Simulation summary

Compound, Symmetry, Case, Method, Remark, Total spin population on the Ga atoms [electrons], Total spin population on the In atoms [electrons], Total spin population on the O atoms [electrons], Total spin population on the Zn atoms [electrons]
InGaZnO4, P2/m, "vacancy of In, Ga and Zn ordered in rows, charge 0, spin 1/2, on the In site with 6 O at a mean 2.19 Å, about C1 symmetry", r2SCAN on HSE06 geometries, the state is in doubt, 0.00, 0.00, 1.00, 0.00